Computed values

Task: estimate the rev-vdW-DF2 result for the transition state for diffusion of C into the stepped Mo(321) surface (1.8 C atoms/nm², between its most stable site up to 2.15 Å deep and that 2.15 to 4.3 Å deep).
Answer: C z-coordinate relative to the top atoms of the clean slab (positive towards vacuum) -3.72 angstrom, d_min(C–Mo) 1.98 angstrom and Bader charge on C -1.25 e